compound & space group & system & theory & remark & hole mass (harmonic mean over directions) [m_e] \\
\hline
BaSr2Zr3O9 & P4/mmm & - & DFT (PBEsol) & doubtful & 1.262 \\
rhombohedral perovskite KNbO$_3$ & - & (0001)-plane biaxial strain: +2%, cell clamped out of plane & DFT (PBEsol) & doubtful & 1.605 \\
HfGeSi$_2$O$_8$ & Pmmm & - & DFT (PBE) & - & 1.766 \\
monoclinic ordered In$_{0.25}$Ga$_{0.25}$Al$_{0.5}$N & Pm & - & mBJ & - & 0.776 \\